{"compound": "Lu-doped polar orthorhombic Hf₀.₅Zr₀.₅O₂ (Pca2₁) with Lu on 6.25% of cation sites and charge-compensating vacancies on 1.56% of O sites", "system": "σ = 0, Hf₁₅Zr₁₅Lu₂O₆₃ SQS (one configuration), lowest path found for P reversal of 32 f.u., no constraint on the path", "method": "r²SCAN", "remark": "not checked against measurements", "ferroelectric switching barrier [meV per formula unit]": 42.0}